DFT results

formula; space group; theory; bulk modulus [GPa]; lab value
orthorhombic Ga2Sb3P3As2; Imm2, no. 44; PET-MAD-S 1.6 (machine-learned potential); 30; -
cubic Li2AgPd; Fm-3m, no. 225; RPBE; 55; -
face-centered cubic metallic rhodium; -; DFT (PBEsol); 291; bulk modulus = 270 GPa (fcc)
cubic ZrCo2; Fd-3m, no. 227; EAM (force field); 162; bulk modulus = 153 GPa